Computed values

Crystal & Method & Remark & Relative energy of the Ni interstitial or interstitialcy, referenced to the most stable Ni state there [eV] \\
\hline
Ni diffusion along the Σ5 (001) twist grain boundary in fcc Cu & r2SCAN meta-GGA & this method missed its lab check; may depend on the cell's width & 0.69 \\